First-principles data

Formula & Case & Theory & Remark & Result \\
\hline
outward diffusion of N at the Ru(0001) surface & 1.7 N atoms/nm², from its most stable site 2.15 to 4.3 Å deep to that up to 2.15 Å deep & r2SCAN+rVV10 + harmonic transition-state theory on rescaled rev-vdW-DF2 geometries and vibrations & - & rate constant at 200 °C expressed as log₁₀(k/s⁻¹) -5.5; rate constant at 300 °C expressed as log₁₀(k/s⁻¹) -2.3; rate constant at 400 °C expressed as log₁₀(k/s⁻¹) 0.0 \\
gas-phase reaction Mo((CH3)3CN)2(N(CH3)2)2 → MoH((CH3)3CN)2(N(CH3)2) + CH3NCH2 & - & transition-state theory on ωB97M(2)//PBE0-D3(BJ) with Lindemann falloff & the same calculation in ωB97M-V missed its lab check on main-group rates & log10 k (s⁻¹) at 300 °C in 100 Pa N$_2$ -5.1 \\
outward O diffusion step at the CoAl(110) surface terminated by Al and Co & 1.5 × 10¹⁴ O atoms/cm², migration from the most favorable site 2.15–4.3 Å deep to the most favorable one no deeper than 2.15 Å & RPBE + harmonic transition-state theory on rescaled rev-vdW-DF2 geometries and vibrations & not checked against measurements; almost no barrier, so only a formal rate & rate constant at 200 °C expressed as log₁₀(k/s⁻¹) 12.9; rate constant at 300 °C expressed as log₁₀(k/s⁻¹) 12.9; rate constant at 400 °C expressed as log₁₀(k/s⁻¹) 12.9 \\
SiBCN (amorphous, 8 at% H, model formula Si$_{28}$B$_{24}$N$_{54}$C$_8$H$_{10}$) & reaction B-C + H2O → B-OH + H-C of one molecule with one B-C bond, at one 1.61 Å bond taken as typical, where the attacked boron bonds to 2 N and 1 C and the departing carbon to 1 B and 3 Si, making angles of 102°, 110° and 132° with the bond & transition-state theory on r2SCAN+rVV10 & not checked against measurements; the glass is a bond-switching model; other bonds change too; this glass's gap and easiest reactions may be those of defects; a higher saddle may lie on the way; no tunnelling or back reaction & log₁₀ k (k in s⁻¹, from the reactant complex, 400 °C) 0.2; base-10 logarithm of the per-bond reaction rate in s⁻¹ under equilibrium with the gas phase (p = 1 bar, T = 400 °C) -2.2; log₁₀ k (k in s⁻¹, from the reactant complex, 900 °C) 4.8; base-10 logarithm of the per-bond reaction rate in s⁻¹ under equilibrium with the gas phase (p = 1 bar, T = 900 °C) 0.6 \\